DFT results

We ran r2SCAN+rVV10//rev-vdW-DF2 on adsorbed cyclo[CH2CH2CH2CH2CH] on the Al-terminated RuAl(100) surface (remark: the same calculation in rev-vdW-DF2 missed its lab check) and found that its formation energy with CH4(g) and H2(g) as reference states is 3.87 eV.